Simulation summary

r2SCAN+U predicts that monoclinic chromium(II,III) fluoride (Cr2F5) (space group C2/c) (at 300 K) has a median speed (heat carriers along the best direction) of 2.5 km/s and a median lifetime (heat carriers along the best direction) of 2.5 ps.

r2SCAN predicts that hexagonal KZnP (space group P63/mmc) (at 300 K) has a median speed (heat carriers along the best direction) of 2.0 km/s and a median lifetime (heat carriers along the best direction) of 8.7 ps.